Computed values

amorphous SiO₂ with a surface OH density of 4.1 nm⁻², band of the O-H stretch of OH bonded to Si (2 modes per cell) at the reacting site before the step O-H* + SiMe3(NEt2) → O-SiMe2(NEt2)* + CH4, slab model with a cell area of 1.5 nm² by r2SCAN+rVV10 (remark: such values missed their lab check in r2SCAN+rVV10; one small patch, and a learned potential made the glass) => harmonic wavenumber (intensity-weighted mean) 3843 cm-1, anharmonic wavenumber (Morse estimate) 3657 cm-1, harmonic wavenumber with D in place of H 2799 cm-1